First-principles data

formula	space group	functional	mean atomic volume [Å3/atom]
SrBiFeTiO6	Pc, #7	r²SCAN	12.3